{"compound": "La2Pd2SiAs", "space_group": "P-6m2", "method": "PET-OMAD-S (machine-learned potential)", "heat of formation [eV per atom]": -1.1}
{"compound": "tetragonal Mg3ZnO4", "space_group": "P4/mmm, No. 123", "system": "uniaxial strain ε = -3% along [100]", "method": "DFT-LDA", "cell volume per atom [Å³/atom]": 9}
{"compound": "monoclinic In2Al4AsPSb4", "space_group": "Cm, No. 8", "method": "GGA-PBEsol", "VRH shear modulus G [GPa]": 26.78, "polycrystalline Young's modulus (Hill) [GPa]": 68.97, "frequency of the highest optical mode at Γ in the computed cell [cm-1]": 331.6, "energy of mixing ΔE_mix (reference states: InAl2PSb2 and InAl2AsSb2, both in space group P3m1) [meV atom⁻¹]": -0.379, "Hill-averaged Poisson ratio": 0.288, "Vickers hardness H_V from an empirical formula [GPa]": 4.044}
{"compound": "tetragonal SrReGe", "space_group": "P4/nmm, No. 129", "method": "r²SCAN", "remark": "without LO-TO splitting", "top zone-centre optical mode [cm-1]": 263}
{"compound": "pyrite-type PdSe2", "method": "GGA-PBEsol", "VRH shear modulus G [GPa]": 24.56, "polycrystalline Young's modulus (Hill) [GPa]": 68.01, "single-crystal elastic constant C11 [GPa]": 127.0, "single-crystal elastic constant C12 [GPa]": 83.97, "single-crystal elastic constant C44 [GPa]": 26.84, "Hill-averaged Poisson ratio": 0.385}
{"compound": "rhombohedral KCaI3", "space_group": "R-3, No. 148", "method": "DFT-LDA", "m_e* [mₑ]": 0.31}
{"compound": "SrSnO3", "space_group": "Cmcm", "method": "HSE", "lattice parameter a [Å]": 3.181, "length of lattice vector b [Å]": 10.78, "unit-cell edge length c [Å]": 7.686, "volumetric mass density [g/cc]": 6.406, "mean nearest-neighbour distance [Å]": 2.162, "experimental value": "SrSnO3 (orthorhombic, Pnma): density 6.56 g/cm³ (powder, X-ray density)"}
{"compound": "HfMoSi2C4", "space_group": "P3m1", "system": "+2% biaxial strain in the (0001) plane, other dimensions held", "method": "HSE03", "theoretical electronic band gap [eV]": 0.0}
{"compound": "rhombohedral TiAsPS6", "space_group": "R3, No. 146", "method": "PET-OMAD-S+D3(BJ) (machine-learned potential)", "heat of formation [eV per atom]": -0.5}
{"compound": "GaAlAsSb", "space_group": "Pmc21", "method": "PBEsol+D3(BJ)", "cell volume per atom [Å³/atom]": 25}
{"compound": "orthorhombic Cs2Ag2TiSe4", "space_group": "C222, No. 21", "method": "GGA-PBEsol", "lowest optical phonon frequency at Γ (imaginary shown as negative) [cm-1]": 28.88, "relative permittivity ε_r (electronic contribution, averaged over directions)": 5.750, "direction-averaged n(0)": 2.398}
{"compound": "hexagonal CsNdS2", "space_group": "P6_3/mmc, No. 194", "method": "PBEsol+SOC", "magnetization M [μB/atom]": 0.7}
{"compound": "monoclinic LuTaSe4", "space_group": "P2/c, No. 13", "system": "uniaxial strain ε = -1% along [010]", "method": "HSE", "theoretical electronic band gap [eV]": 1.2}
{"compound": "tetragonal HfIr", "space_group": "P4/mmm, No. 123", "system": "fixed NbIr cell", "method": "HSE12s", "N(E) within ~0.2 eV of E_F [states/eV per atom]": 0.562, "average band velocity magnitude at E_F [10⁵ m/s]": 7.851}
{"compound": "tetragonal RuPt", "space_group": "P4/mmm, No. 123", "system": "[100]–[001] shear strain: +5.4%", "method": "vdW-DF3-opt2", "remark": "without LO-TO splitting", "top zone-centre optical mode [cm-1]": 225}
{"compound": "tetragonal Zr2TaAuN", "space_group": "P4/mmm, No. 123", "method": "GGA-PBEsol", "heat of formation [eV per atom]": -0.9}
{"compound": "rhombohedral Li2RuCl6", "space_group": "R-3, No. 148", "method": "rVV10", "remark": "without LO-TO splitting", "top zone-centre optical mode [cm-1]": 334}
{"compound": "trigonal KYTe2", "space_group": "P-3m1, No. 164", "method": "GGA-PBEsol", "lowest optical phonon frequency at Γ (imaginary shown as negative) [cm-1]": 83.11, "relative permittivity ε_r (electronic contribution, averaged over directions)": 6.918, "direction-averaged n(0)": 2.630}
{"compound": "CaCu2Se2", "space_group": "P-3m1", "method": "MACE-MPA-0 (machine-learned potential)", "single-crystal elastic constant C11 [GPa]": 109.3, "single-crystal elastic constant C12 [GPa]": 44.84, "single-crystal elastic constant C13 [GPa]": 34.92, "single-crystal elastic constant C33 [GPa]": 110.4, "single-crystal elastic constant C44 [GPa]": -2.22}
{"compound": "trigonal InGaN2", "space_group": "P3m1, No. 156", "system": "uniaxial strain ε = -1% along [0001]", "method": "GFN1-xTB (tight binding)", "strain energy [meV atom⁻¹]": 0.661, "σ (uniaxial, tension positive) [GPa]": -1.378}
{"compound": "monoclinic NaGaSe2S", "space_group": "Cm, No. 8", "method": "PET-OMAD-S (machine-learned potential)", "lowest optical phonon frequency at Γ (imaginary shown as negative) [cm-1]": -202.9}
{"compound": "Zn2InNO2", "space_group": "Cmc21", "method": "r²SCAN", "heat of formation [eV per atom]": -1.1}
{"compound": "trigonal Li2ThBr6", "space_group": "P-31m, No. 162", "method": "MACE-MPA-0+D3(BJ) (machine-learned potential)", "lowest optical phonon frequency at Γ (imaginary shown as negative) [cm-1]": 50.19}
{"compound": "Sn3Ge2Si3", "space_group": "Cm", "method": "GGA-PBEsol", "longitudinal wave speed c_L in a polycrystal [km s⁻¹]": 4.877, "transverse acoustic velocity v_T in polycrystalline form [km s⁻¹]": 2.822, "θ_D from elastic constants [K]": 315.4}
{"compound": "orthorhombic GaAl2B2As5", "space_group": "Imm2, No. 44", "method": "BEEF-vdW", "m_e* [mₑ]": 0.36}
{"compound": "BeHgS2", "space_group": "Cm", "method": "PBEsol+D3(BJ)", "directional harmonic mean hole mass ⟨1/m_h*⟩⁻¹ [mₑ]": 0.375}
{"compound": "Mg2Al5In", "space_group": "C222", "method": "r²SCAN+rVV10+SOC", "N(E) within ~0.4 eV of E_F [states/eV per atom]": 0.360, "energy of mixing ΔE_mix (reference states: MgIn3 and MgAl3, both in space group I4/mmm) [meV atom⁻¹]": 41.50}
{"compound": "ZrSi2", "space_group": "P6/mmm", "method": "DFT-LDA", "theoretical electronic band gap [eV]": 0.0, "experimental value": "ZrSi2 (phase not stated): band gap 0 eV (metallic, no gap)"}
{"compound": "monoclinic CoAsS4", "space_group": "C2/m, No. 12", "method": "r²SCAN+rVV10", "remark": "without LO-TO splitting", "top zone-centre optical mode [cm-1]": 393}
{"compound": "cubic NaLi2Sb", "space_group": "Fm-3m, No. 225", "method": "GGA-PBEsol", "cell volume per atom [Å³/atom]": 19}
{"compound": "ZrNb5", "space_group": "Cmmm", "method": "SevenNet-0 (machine-learned potential)", "remark": "without LO-TO splitting", "top zone-centre optical mode [cm-1]": 158}
{"compound": "Ti2VC2Si", "space_group": "P-6m2", "method": "PET-MAD-S 1.6 (machine-learned potential)", "single-crystal elastic constant C44 [GPa]": 166.6, "Hill-averaged Poisson ratio": 0.236, "longitudinal wave speed c_L in a polycrystal [km s⁻¹]": 8.376, "transverse acoustic velocity v_T in polycrystalline form [km s⁻¹]": 4.923, "θ_D from elastic constants [K]": 720.5}